Relaxed structures from a DFT study of the reaction Ni(CH2CHCH2)(Cp)* → Ni(CH2CHCH)(Cp)* + H* on Ni/Si-terminated NiSi(111) precovered with 2.6 H per nm²

They can include metastable forms and reference structures, such as a clean host or a free molecule. Learned potentials proposed many of the starting structures, and made any amorphous part.

A slab (H3Ni42Si48), relaxed in rev-vdW-DF2 with the first 51 atoms held:
93
Lattice="12.2077 0 0 -3.6401 9.4845 0 0 0 27.5" pbc="T T F"
Si 10.925 0.632 6
Si 5.643 3.794 6
Si 0.36 6.955 6
Ni 10.224 2.833 6.214
Ni 4.942 5.995 6.214
Ni -0.341 9.156 6.214
Si 5.426 0.475 6.349
Si 0.144 3.637 6.349
Si 7.069 6.798 6.349
Si 1.746 1.488 6.425
Si 8.671 4.65 6.425
Si 3.389 7.811 6.425
Ni 3.874 2.291 6.56
Ni -1.409 5.453 6.56
Ni 5.516 8.614 6.56
Si 8.455 1.331 6.774
Si 3.172 4.492 6.774
Si -2.11 7.654 6.774
Ni 6.365 2.25 7.511
Ni 1.083 5.412 7.511
Ni 8.008 8.573 7.511
Ni -0.119 1.743 7.78
Ni 6.806 4.905 7.78
Ni 1.523 8.066 7.78
Si 9.998 2.662 8.517
Si 4.716 5.824 8.517
Si -0.567 8.985 8.517
Ni 2.372 1.702 8.731
Ni 9.297 4.863 8.731
Ni 4.015 8.025 8.731
Si 6.102 0.357 8.942
Si 4.499 2.505 8.866
Si 0.82 3.518 8.942
Si -0.783 5.667 8.866
Si 7.745 6.68 8.942
Si 6.142 8.828 8.866
Ni 8.229 1.16 9.077
Ni 2.947 4.321 9.077
Ni -2.336 7.483 9.077
Si 0.603 0.2 9.291
Si 7.528 3.361 9.291
Si 2.246 6.522 9.291
Ni 10.721 1.119 10.028
Ni 5.438 4.28 10.028
Ni 0.156 7.441 10.028
Ni 4.236 0.612 10.296
Ni -1.046 3.773 10.296
Ni 5.879 6.934 10.296
Si 2.147 1.531 11.033
Si 9.072 4.692 11.033
Si 3.789 7.854 11.033
Ni 6.732 0.568 11.193
Ni 8.359 6.877 11.223
Ni 1.425 3.74 11.253
Si 8.865 1.362 11.431
Si 3.58 4.502 11.42
Si -0.121 5.553 11.428
Si -1.712 7.675 11.42
Si 5.175 2.366 11.518
Ni 7.31 3.163 11.548
Si 6.812 8.693 11.473
Ni -3.255 9.479 11.535
Ni 2.031 6.335 11.571
Si -0.301 2.214 11.752
Si 6.593 5.38 11.806
Si 1.354 8.562 11.774
Ni 4.482 6.315 12.55
Ni -0.814 9.425 12.638
Ni 9.706 3.124 12.692
Ni -1.996 5.8 12.81
Ni 4.941 8.967 12.85
Ni 3.276 2.607 12.871
Si 6.577 0.33 13.604
Si 1.214 3.437 13.643
Ni 0.468 5.666 13.619
Si 8.207 6.607 13.628
Ni 7.439 8.875 13.681
Si 0.94 0.302 13.835
Ni 5.743 2.571 13.751
Ni -0.548 1.935 13.917
Si 7.808 3.515 13.858
Si 2.574 6.364 13.947
Ni 1.195 8.191 13.944
Si 4.174 4.411 14.02
Ni 6.324 5.155 14.018
Si 9.537 1.158 14.131
Si -0.978 7.455 14.098
Si 5.851 7.345 14.218
Si 4.239 0.908 14.261
Si -1.171 4.19 14.299
H 8.919 1.365 15.489
H -1.572 7.664 15.465
H -1.557 4.276 15.752
